Simulation summary

| Crystal | Case | Theory | Remark | Result |
|---|---|---|---|---|
| glassy TiSi2O6 | one Ne atom, at one cell's bottleneck, in a ring of 2 Ti, 4 Si and 6 O atoms, centred 1.91 Å from the nearest atom of the undisturbed glass, closest contact Ne to O 2.45 Å | transition-state theory on r2SCAN+rVV10 | not checked against measurements; a learned potential made the glass; uncertain by an order of magnitude or more; a real film may be far more permeable | decadic logarithm of the gas permeability coefficient in mol·m⁻¹·s⁻¹·Pa⁻¹ for that cell at infinite dilution and 25 °C -19.8; decadic logarithm of the gas permeability coefficient in mol·m⁻¹·s⁻¹·Pa⁻¹ for that cell at infinite dilution and 200 °C -17.6; decadic logarithm of the gas permeability coefficient in mol·m⁻¹·s⁻¹·Pa⁻¹ for that cell at infinite dilution and 400 °C -16.4; decadic logarithm of the gas permeability coefficient in mol·m⁻¹·s⁻¹·Pa⁻¹ for that cell at infinite dilution and 900 °C -15.2 |
| glassy GeSe2 | one CO2 molecule, diffusion bottleneck in a single cell, its center 2.62 Å from the closest atom of the guest-free glass, closest contact d(O–Se) = 2.85 Å | transition-state theory on r2SCAN+rVV10 | not checked against measurements; a learned potential made the glass; may hold only below about 10^5 Pa; the top is approximate, as no saddle converged; uncertain by an order of magnitude or more; a real film may be far more permeable | decadic logarithm of the gas permeability coefficient in mol·m⁻¹·s⁻¹·Pa⁻¹ for that cell at infinite dilution and 25 °C -18.8 |
| glassy GeS2 | one Ne atom, diffusion bottleneck in a single cell, its center 2.39 Å from the closest atom of the guest-free glass, closest contact d(Ne–S) = 2.75 Å | transition-state theory on r2SCAN+rVV10 | not checked against measurements; a learned potential made the glass; the barrier is only a lower bound for its path; the top is approximate, as no saddle converged; uncertain by an order of magnitude or more; a real film may be far more permeable | decadic logarithm of the gas permeability coefficient in mol·m⁻¹·s⁻¹·Pa⁻¹ for that cell at infinite dilution and 25 °C -16.9; decadic logarithm of the gas permeability coefficient in mol·m⁻¹·s⁻¹·Pa⁻¹ for that cell at infinite dilution and 200 °C -15.6; decadic logarithm of the gas permeability coefficient in mol·m⁻¹·s⁻¹·Pa⁻¹ for that cell at infinite dilution and 400 °C -14.8 |
| glassy CaMgSi2O6 | one triplet O2 molecule | transition-state theory on PBE0-D3(BJ) on r2SCAN+rVV10 geometries | not checked against measurements; a learned potential made the glass; the search can miss sites where the gas takes an electron or reacts; uncertain by an order of magnitude or more; a real film may be far more permeable; in some cells a lower path may be missing, or what the saddle joins is unconfirmed, or one of the path's saddles is unconfirmed, so the barrier may be too low, or the top is approximate, as no saddle converged | dilute-gas permeability at 25 °C (log10 of the value in mol/(m s Pa), median of 5 cells) -47.7; dilute-gas permeability at 200 °C (log10 of the value in mol/(m s Pa), median of 5 cells) -35.7; dilute-gas permeability at 400 °C (log10 of the value in mol/(m s Pa), median of 5 cells) -29.6; dilute-gas permeability at 900 °C (log10 of the value in mol/(m s Pa), median of 5 cells) -23.3 |